Simulation summary

With r²SCAN+U, we obtain for Mg14FeVO16 [P4/mmm] an electron density-of-states effective mass of 27 m_e, a Nc at 300 K of 3.6e+21 cm⁻³, an energy offset of the next same-spin conduction band of 0.00 eV, a mdh* of 27 m_e, a hole effective density of states (Nv) at 300 K of 3.6e+21 cm⁻³ and a spacing between the uppermost valence band and the next one of like spin of 0.00 eV. With r²SCAN, we obtain for FeMo3S4 [P-1] an electron density-of-states effective mass of 6.3 m_e, a Nc at 300 K of 3.9e+20 cm⁻³, an energy offset of the next same-spin conduction band of 0.00 eV, an effective mass of holes of 2.6 m_e, a mdh* of 4.5 m_e and a hole effective density of states (Nv) at 300 K of 2.4e+20 cm⁻³. Calculations on RbAgThCl6 [P-31c] with r²SCAN+rVV10 yield an electron density-of-states effective mass of 37 m_e, a Nc at 300 K of 5.7e+21 cm⁻³, a CB1–CB2 separation of 0.00 eV, an effective mass of holes of 41 m_e, a mdh* of 22 m_e and a hole effective density of states (Nv) at 300 K of 2.7e+21 cm⁻³. With r²SCAN+rVV10, we obtain for Rb2InBr3 [C2/c] an electron density-of-states effective mass of 1.6 m_e, a Nc at 300 K of 4.9e+19 cm⁻³, a CB1–CB2 separation of 0.06 eV, an effective mass of holes of 1.2 m_e, a mdh* of 6.0 m_e and a hole effective density of states (Nv) at 300 K of 3.7e+20 cm⁻³. Calculations on PbB2S4 [Cccm] with r²SCAN yield an electron density-of-states effective mass of 1.7 m_e, a Nc at 300 K of 5.7e+19 cm⁻³, a CB1–CB2 separation of 0.26 eV, an effective mass of holes of 0.63 m_e, a mdh* of 1.3 m_e and a hole effective density of states (Nv) at 300 K of 3.8e+19 cm⁻³. Calculations on FrCuNpTe3 [Cmcm] with r²SCAN+rVV10 yield an electron density-of-states effective mass of 4.6 m_e, a Nc at 300 K of 2.5e+20 cm⁻³, an energy offset of the next same-spin conduction band of 0.02 eV, an effective mass of holes of 1.8 m_e, a mdh* of 2.9 m_e and a hole effective density of states (Nv) at 300 K of 1.3e+20 cm⁻³. With r²SCAN+U, we obtain for Sr2MnTiO6 [Fm-3m] an electron density-of-states effective mass of 1.5 m_e, a Nc at 300 K of 4.4e+19 cm⁻³, an energy offset of the next same-spin conduction band of 0.16 eV, an effective mass of holes of 1.8 m_e, a mdh* of 3.6 m_e and a hole effective density of states (Nv) at 300 K of 1.7e+20 cm⁻³. Calculations on Tl2Ba(SeO3)2 [R-3m] with r²SCAN+rVV10 yield an electron density-of-states effective mass of 1.9 m_e, a Nc at 300 K of 6.7e+19 cm⁻³, a CB1–CB2 separation of 0.44 eV, an effective mass of holes of 2.7 m_e, a mdh* of 6.8 m_e and a hole effective density of states (Nv) at 300 K of 4.4e+20 cm⁻³. With r²SCAN+rVV10, we obtain for C16H20FeLiN [P-1] an electron density-of-states effective mass of 8.8 m_e, a Nc at 300 K of 6.5e+20 cm⁻³, a CB1–CB2 separation of 0.00 eV, an effective mass of holes of 20 m_e, a mdh* of 15 m_e and a hole effective density of states (Nv) at 300 K of 1.4e+21 cm⁻³. Calculations on Mn2GeTe2F2 [P-4m2] with r²SCAN yield an electron density-of-states effective mass of 2.2 m_e, a Nc at 300 K of 7.9e+19 cm⁻³, an energy offset of the next same-spin conduction band of 0.00 eV, an effective mass of holes of 0.43 m_e, a mdh* of 1.1 m_e and a hole effective density of states (Nv) at 300 K of 2.8e+19 cm⁻³. Calculations on C8H12Br2O4 [P21/c] with r²SCAN+rVV10 yield an electron density-of-states effective mass of 8.9 m_e, a Nc at 300 K of 6.6e+20 cm⁻³, a CB1–CB2 separation of 0.00 eV, an effective mass of holes of 7.2 m_e, a mdh* of 7.9 m_e and a hole effective density of states (Nv) at 300 K of 5.6e+20 cm⁻³. With r²SCAN+rVV10, we obtain for Na3LiU2Te6 [C2/m] an electron density-of-states effective mass of 6.1 m_e, a Nc at 300 K of 3.8e+20 cm⁻³, an energy offset of the next same-spin conduction band of 0.00 eV, an effective mass of holes of 6.8 m_e, a mdh* of 7.4 m_e and a hole effective density of states (Nv) at 300 K of 5e+20 cm⁻³. With r²SCAN+rVV10, we obtain for CsPaCl14 [P1] an electron density-of-states effective mass of 19 m_e, a Nc at 300 K of 2e+21 cm⁻³, a CB1–CB2 separation of 0.25 eV, an effective mass of holes of 9.2 m_e, a mdh* of 7.1 m_e and a hole effective density of states (Nv) at 300 K of 4.8e+20 cm⁻³. Calculations on NaNiPdO4 [Imma] with r²SCAN+U yield an electron density-of-states effective mass of 5.3 m_e, a Nc at 300 K of 3.1e+20 cm⁻³, an energy offset of the next same-spin conduction band of 0.00 eV, an opposite-spin CB edge relative to the overall CB minimum of 0.97 eV, an effective mass of holes of 2.8 m_e and a mdh* of 3.6 m_e. With r²SCAN, we obtain for SrScAsO [Pmc21] an electron density-of-states effective mass of 1.7 m_e, a Nc at 300 K of 5.8e+19 cm⁻³, a CB1–CB2 separation of 0.13 eV, an effective mass of holes of 0.71 m_e, a mdh* of 0.68 m_e and a hole effective density of states (Nv) at 300 K of 1.4e+19 cm⁻³. Calculations on Sr3MgRu2O9 [P-3m1] with r²SCAN yield an electron density-of-states effective mass of 6.1 m_e, a Nc at 300 K of 3.8e+20 cm⁻³, an energy offset of the next same-spin conduction band of 0.17 eV, an effective mass of holes of 3.0 m_e, a mdh* of 11 m_e and a hole effective density of states (Nv) at 300 K of 9.2e+20 cm⁻³. With r²SCAN+U, we obtain for Fe3OF5 [Cmmm] an electron density-of-states effective mass of 27 m_e, a Nc at 300 K of 3.5e+21 cm⁻³, an energy offset of the next same-spin conduction band of 0.00 eV, a mdh* of 23 m_e, a hole effective density of states (Nv) at 300 K of 2.7e+21 cm⁻³ and a spacing between the uppermost valence band and the next one of like spin of 0.22 eV. Calculations on NaSrYCl6 [P-31c] with r²SCAN+rVV10 yield an electron density-of-states effective mass of 4.7 m_e, a Nc at 300 K of 2.6e+20 cm⁻³, a CB1–CB2 separation of 0.00 eV, an effective mass of holes of 2.6 m_e, a mdh* of 3.1 m_e and a hole effective density of states (Nv) at 300 K of 1.4e+20 cm⁻³. Calculations on RbTl2F8 [C2/m] with r²SCAN yield an electron density-of-states effective mass of 2.2 m_e, a Nc at 300 K of 8.2e+19 cm⁻³, an energy offset of the next same-spin conduction band of 3.53 eV, an opposite-spin CB edge relative to the overall CB minimum of 1.59 eV, an effective mass of holes of 3.0 m_e and a mdh* of 4.5 m_e. Calculations on SnF2 (stannous fluoride) [Cc] with r²SCAN+rVV10 yield an electron density-of-states effective mass of 0.81 m_e, a Nc at 300 K of 1.8e+19 cm⁻³, a CB1–CB2 separation of 0.69 eV, an effective mass of holes of 1.3 m_e, a mdh* of 2.4 m_e and a hole effective density of states (Nv) at 300 K of 9.4e+19 cm⁻³. With r²SCAN, we obtain for CaTcF6 [R-3] an electron density-of-states effective mass of 42 m_e, a Nc at 300 K of 6.8e+21 cm⁻³, an energy offset of the next same-spin conduction band of 0.00 eV, an effective mass of holes of 38 m_e, a mdh* of 34 m_e and a hole effective density of states (Nv) at 300 K of 4.9e+21 cm⁻³. With r²SCAN+rVV10, we obtain for TlCuScCl6 [C2] an electron density-of-states effective mass of 13 m_e, a Nc at 300 K of 1.1e+21 cm⁻³, an energy offset of the next same-spin conduction band of 2.46 eV, an effective mass of holes of 4.2 m_e, a mdh* of 4.7 m_e and a hole effective density of states (Nv) at 300 K of 2.6e+20 cm⁻³. With r²SCAN, we obtain for SrCdAsF [P4/nmm] an electron density-of-states effective mass of 0.23 m_e, a Nc at 300 K of 2.7e+18 cm⁻³, a CB1–CB2 separation of 0.42 eV, an effective mass of holes of 0.53 m_e, a mdh* of 3.5 m_e and a hole effective density of states (Nv) at 300 K of 1.6e+20 cm⁻³. With r²SCAN, we obtain for Ho3Si3O10F [P21/c] an electron density-of-states effective mass of 0.50 m_e, a Nc at 300 K of 8.8e+18 cm⁻³, a CB1–CB2 separation of 0.49 eV, an effective mass of holes of 7.4 m_e, a mdh* of 11 m_e and a hole effective density of states (Nv) at 300 K of 8.9e+20 cm⁻³.